Simulation summary

Compound & Symmetry & Theory & Log moment slope with log volume & Hydrostatic bulk modulus [GPa] \\
\hline
La6GaSn2 & P-62m & DFT-r2SCAN & 0.28 & 44.6 \\
La3YSn2 & Ibam & DFT-r2SCAN & 0.67 & 47.0 \\